Simulation summary

1. Lu4FeCo3C4 in P4_2/mmc, #131: r2SCAN B_0 142 GPa
2. CoTcO3 in R-3, #148: r2SCAN+U mass density 6.30 g/cc, decomposition energy (negative if stable) 20 meV per atom
3. Co4Ni8Zn3Ga in P4/mmm, #123: r2SCAN mean atomic volume 11.2 Å³/atom
4. TlPb2SbO4 in Pmn2_1, #31: r2SCAN+rVV10 magnetic moment 0.00 μB/atom
5. Sr3HfO5 in Fm-3m: r2SCAN mean atomic volume 19.4 Å³/atom
6. Sc4BN5 in R-3m, #166: r2SCAN mass density 3.78 g/cc, decomposition energy (negative if stable) 223 meV per atom, atomization energy per atom 6.42 eV per atom
7. LiNbFeCoP2 in P-4m2, #115: r2SCAN magnetic moment 0.00 μB/atom
8. AgCu2PO4 in Cmcm, #63: r2SCAN+rVV10 mass density 6.05 g/cc, decomposition energy (negative if stable) 68 meV per atom, atomization energy per atom 4.61 eV per atom